Simulation summary

| crystal | space group | system | functional | volume [Å³/atom] |
|---|---|---|---|---|
| TiSiC2 | #156 | at a pressure of 9 GPa | GGA-PBEsol | 10.9 |